low-density a-InGaZnO4 model with ρ = 5.53 g·cm⁻³, O atom (bonded to 2 In and 1 Zn; 3.02 Å from the defect) at an O vacancy (charge 0; the missing O was bonded to 2 In and 1 Ga; nearest metals In at 1.5 Å, In at 2.0 Å, Ga at 2.9 Å, Ga at 3.2 Å and In at 3.2 Å) by r2SCAN (remark: not checked against measurements; a learned potential made the glass; with the core hole its sign may differ) → ΔEB(O 1s, initial state) with respect to the pristine-film O average -0.28 eV, initial-state O 1s core-level binding energy shift relative to the same atom in the defect-free structure -0.28 eV